CInTi2 (11-20) surface in P6_3/mmc, no. 194, d_slab = 7.8 Å by DFT (r2SCAN) (remark: doubtful: it includes the strain energy of another functional's geometry) -> surface energy per unit area 2.38 J/m2
rock salt zirconium nitride (1 1 0) surface, d_slab = 9.7 Å by DFT (PBEsol) (remark: doubtful: it includes the strain energy of another functional's geometry) -> surface energy per unit area 2.80 J/m2
face-centered cubic actinium (1 1 0) surface, d_slab = 9.8 Å by DFT (PBEsol) -> surface energy per unit area 0.79 J/m2
HfO6Sr2Ti (1 0 0) surface in I4/m, no. 87, d_slab = 11.3 Å by DFT (PBE) -> surface energy per unit area 1.00 J/m2
H4HfZr (0 1 0) surface in C2/m, no. 12, d_slab = 5.3 Å by DFT (PBEsol) (remark: doubtful: it includes the strain energy of another functional's geometry) -> surface energy per unit area 2.00 J/m2
NbW (0 1 0) surface in Cmmm, no. 65, d_slab = 9.0 Å by DFT (r2SCAN) (remark: doubtful: it includes the strain energy of another functional's geometry) -> surface energy per unit area 2.71 J/m2
titanium diantimonide (TiSb2) in I4/mcm, no. 140, (1 0 1) face, d_slab = 11.0 Å by DFT (r2SCAN) (remark: doubtful: it includes the strain energy of another functional's geometry) -> surface energy per unit area 0.95 J/m2
KFe2As2 in I4/mmm, (101) surface, 3.6 Å film by DFT (LDA) (remark: doubtful: it includes the strain energy of another functional's geometry) -> surface energy per unit area 1.15 J/m2
rutile molybdenum dioxide (0 0 1) surface in P4_2/mnm, no. 136, d_slab = 5.4 Å by DFT (LDA) -> surface energy per unit area 1.63 J/m2
Ag2La (1 1 0) surface in Imma, no. 74, d_slab = 4.0 Å by r2SCAN+SOC (remark: doubtful: it includes the strain energy of another functional's geometry) -> surface energy per unit area 1.02 J/m2
lithium metasilicate (Li2SiO3) in Cmc2_1, no. 36, (1 1 0) face, d_slab = 4.7 Å by DFT (r2SCAN) -> surface energy per unit area 1.10 J/m2
MoN2W (11-20) surface in P-6m2, no. 187, d_slab = 5.7 Å by rev-vdW-DF2 (remark: doubtful: it includes the strain energy of another functional's geometry) -> surface energy per unit area 2.28 J/m2
cristobalite-like germanium diselenide (1 1 0) surface in I-42d, no. 122, d_slab = 10.2 Å by PET-OMat-S (machine-learned potential) -> surface energy per unit area 0.39 J/m2
In4NP3 in R3m, (11-20) surface, 10.2 Å film by DFT (r2SCAN) (remark: doubtful: it includes the strain energy of another functional's geometry) -> surface energy per unit area 0.55 J/m2
B2 HgLi (1 1 0) surface, d_slab = 9.2 Å by WC (remark: doubtful: it includes the strain energy of another functional's geometry) -> surface energy per unit area 0.65 J/m2
As4HfMo (0 1 0) surface in Cm, no. 8, d_slab = 10.1 Å by optB88-vdW (remark: doubtful: it includes the strain energy of another functional's geometry) -> surface energy per unit area 1.56 J/m2
CsGaS2-mC16 (0 0 1) surface, d_slab = 8.3 Å by MACE-MPA-0+D3(BJ) (machine-learned potential) -> surface energy per unit area 0.53 J/m2
tantalum monosulfide (TaS) in P-6m2, no. 187, (11-20) face, d_slab = 6.5 Å by DFT (PBE) -> surface energy per unit area 1.10 J/m2
CN2Nb2Ta (0 0 1) surface in Immm, no. 71, d_slab = 4.7 Å by rev-vdW-DF2 (remark: doubtful: it includes the strain energy of another functional's geometry) -> surface energy per unit area 2.17 J/m2
dicalcium nitride (Ca2N) in R-3m, no. 166, (11-20) face, d_slab = 7.1 Å by DFT (PBEsol) -> surface energy per unit area 0.84 J/m2
alpha-gallium oxide (0001) surface, d_slab = 6.7 Å by SevenNet-0 (machine-learned potential) -> surface energy per unit area 0.75 J/m2
CaMg in Cmmm, (100) surface, 3.9 Å film by MEAM (force field) -> surface energy per unit area 0.56 J/m2
Ga2AlAsSb2 in Imm2, (010) surface, 8.5 Å film by LAK (remark: doubtful: it includes the strain energy of another functional's geometry) -> surface energy per unit area 0.59 J/m2
AgAuIn (1 1 0) surface in F-43m, no. 216, d_slab = 11.3 Å by PET-OMat-S (machine-learned potential) -> surface energy per unit area 0.57 J/m2